Simulation summary

Within r²SCAN, substitutional Co on the S site in gallium(II) sulfide (GaS) (R$\bar{3}$m) (on 1 of 14 sublattice sites) is found to have a net spin moment of the cell of 1 μB and a largest spin moment on one atom of 1.570 μB.
A neutral Pd-site vacancy in Sc$_3$Pd$_2$In$_3$ (P$\bar{6}$2m) (24-atom host supercell, chemical potentials taken from the elemental phases) was studied in AM05 (remark: doubtful: it includes the strain energy of another functional's geometry), where its defect formation energy equals 2.12 eV.
Within B1WC, Ba2AuO2Cl (R-3m) is found to have a computed widest gap near the Fermi level of 3.554 eV and a computed gap between filled and empty levels of 3.554 eV.
Within PBEsol, substitutional Ge on the Cu site in Pt$_2$CuAl (P4/mmm) (on 1 of 8 sublattice sites) is found to have a density of states within about 0.4 eV of the Fermi level of 0.235 states/eV per atom.
Within r2SCAN+SOC, the (100) facet of TiRhPtAu (I$\bar{4}$m2) (7.9 Å thick film) (remark: doubtful: it includes the strain energy of another functional's geometry) is found to have a surface energy of 2.19 J/m2.
A neutral Cu vacancy in Ag2CuAl (P2/m) (32-atom cell, from the pure elements) was studied in PBEsol, where its defect formation energy equals 0.70 eV.
The (100) facet of LaPtAuSi$_2$ (P4/nmm) (10.8 Å thick film) was studied in AM05, where its density of states within about 0.2 eV of the Fermi level equals 0.499 states/eV per atom.
A two-dimensional crystal of NbPdTe$_2$ (P2$_1$/c) (1-layer) was studied in rVV10, where its work function equals 4.63 eV.
The (100) facet of CoPtNi$_2$ (I4/mmm) (3.6 Å thick film) was studied in PBEsol, where its net moment equals 0.97 μB/atom.
Within LDA, ordered Mg$_{0.2}$Zn$_{0.8}$Se (I$\bar{4}$) is found to have a mean electron mass of 0.09 m_e.
Within r²SCAN, NiAu$_2$Sn$_4$ (C2/m) is found to have a density of states within about 0.2 eV of the Fermi level of 0.361 states/eV per atom.
A two-dimensional crystal of TaPt$_2$S$_2$Se$_4$ (Cm) (1-layer) was studied in rVV10 (remark: doubtful: the k-mesh, or the interpolation on it, may be too coarse), where its density of states within about 0.2 eV of the Fermi level equals 0.632 states/eV per atom.
Within r²SCAN, substitutional Ge on the Si site in CaMnFeSi$_2$ (I$\bar{4}$m2) (doped with 25% germanium) is found to have a density of states within about 0.4 eV of the Fermi level of 0.494 states/eV per atom, a spin polarisation near the Fermi level of -10.28 %, a net spin moment of the cell of 8.162 μB and a largest spin moment on one atom of 2.793 μB.
Sr$_3$TaNbO$_8$ (R3m) was studied in AM05, where its energy of formation equals -3.09 eV/atom.
Within vdW-DF3-opt1, the (11$\bar{2}$0) facet of TiSi$_2$C$_3$ (P3m1) (6.3 Å thick film) (remark: doubtful: it includes the strain energy of another functional's geometry) is found to have a surface energy of 2.48 J/m2.
CrIr2 (P-62m) was studied in PBEsol, where its bulk modulus equals 352 GPa.